Computed values

gaseous SiH2FI, name: fluoroiodosilane by PBE0-D3(BJ)//ωB97X-D3(BJ) (remark: not checked against measurements) → EA_ad 0.56 eV, first VDE of the corresponding monoanion 2.43 eV